First-principles data

- F6FeLi (R-3): PBE+U density ρ 2.87 g cm⁻³
- IK3P2Pd (P21/m): r²SCAN+rVV10 density ρ 3.25 g cm⁻³, formation energy with respect to competing phases 37 meV/atom, cohesive energy 3.14 eV atom⁻¹
- Br6TeZr2 (C2/m): r2SCAN density ρ 4.18 g cm⁻³, formation energy with respect to competing phases 22 meV/atom, cohesive energy 3.90 eV atom⁻¹
- BiTlY2Zn (R3m): r2SCAN density ρ 8.11 g cm⁻³, cohesive energy 3.44 eV atom⁻¹, total density of states (TDOS) at EF 0.472 per eV per atom
- cubic double perovskite strontium aluminum tantalate: r2SCAN density ρ 6.74 g cm⁻³, formation energy with respect to competing phases -55 meV/atom, cohesive energy 6.57 eV atom⁻¹
- Cs2H17 (P3), no spin: r2SCAN density ρ 1.65 g cm⁻³, cohesive energy 2.19 eV atom⁻¹
- H3Mn2NS2 (P21/m): r²SCAN+rVV10 density ρ 2.82 g cm⁻³, formation energy with respect to competing phases 15 meV/atom, cohesive energy 3.83 eV atom⁻¹
- CsF6Mn2 (Fd-3m): r2SCAN density ρ 4.02 g cm⁻³, formation energy with respect to competing phases -16 meV/atom, cohesive energy 4.37 eV atom⁻¹, total density of states (TDOS) at EF 0.19 per eV per atom